Computed values

With r2SCAN meta-GGA, we obtain for the B-H pair (B_Si–H_i) in beta-Si3N4 (charge state 0) (remark: such values missed their lab check) an initial-state N 1s core-level shift ΔEB with respect to the perfect crystal for the atom at 3.8 Å from the defect centre of -0.08 eV and an initial-state N 1s core-level shift ΔEB with respect to the perfect crystal for the atom at 4.2 Å from the defect centre of -0.18 eV.